DFT results

Sc3InN4 [C2/c], +3% biaxial strain in the (001) plane by r2SCAN -> mean atomic volume 12 Å3/atom
Ni$_{2}$Mn [C2/m, monoclinic], [010] axis strained uniaxially by +0.75% by r2SCAN -> magnetic moment per atom 0.0 μB per atom
Ag8Tl [I4/mmm] by r2SCAN -> crystallographic density D$_{x}$ 10.87 g/cm³, average of the 12 shortest interatomic distances from the Tl site 2.988 Å
ordered Ta$_{0.5}$Nb$_{0.5}$Au$_{4}$Ag [P4/mmm, tetragonal], +1.5% strain along [001], no Poisson relaxation by PBEsol (remark: doubtful) -> strain energy per atom 2.150 meV/atom